Computed values

Within LDA, rhombohedral BaSnO<sub>2</sub> (R3m) (remark: doubtful: it includes the strain energy of another functional's geometry) is found to have a ΔE<sub>f</sub> of -2.02 eV per atom.

Within PBE, rhombohedral Mg<sub>2</sub>Zn<sub>3</sub>S<sub>4</sub>Se (R3m) is found to have a volume of 22.0 Å³/atom.

Within optB88-vdW, Mg2Zn2S3Se (Amm2) is found to have a directionally averaged hole effective mass (harmonic mean) of 0.507 m0.

monoclinic MgGeO<sub>2</sub> (C2/m) was studied in vdW-DF-cx, where its m<sub>e</sub>* equals 0.76 m0.

Bi2TeSe (P3m1) (+2.25% biaxial strain in the (0001) plane) was studied in HSE06 (remark: doubtful: the gap is so narrow that the bands may be crossed or inverted), where its computed band-gap energy equals 0.11 eV.

A two-dimensional structure of BiSbSeTe<sub>2</sub> was studied in WC (remark: doubtful), where its electron affinity χ equals 4.63 eV.

Within PBE, tetragonal NiAl<sub>3</sub> (nickel trialuminide) (I4/mmm) is found to have an average DOS within approximately ±0.2 eV of the Fermi level of 0.506 states/eV per atom, an average Fermi velocity of 6.760 10⁵ m/s, a Drude plasma energy ħω_p averaged over directions of 7.239 eV, a basal-plane Drude plasma energy ħω_p of 7.344 eV, an intraband plasma frequency ω<sub>p</sub> (E ∥ c) of 7.025 eV and a direction-averaged ρλ of 7.282 10⁻¹⁶ Ω m².

cubic HfNiSi (F-43m) (-2.25% equibiaxial strain in (001)) was studied in PET-OMat-S (machine-learned potential), where its E<sub>strain</sub> equals 17.31 meV per atom and its average in-plane stress (tensile positive) equals -7.920 GPa.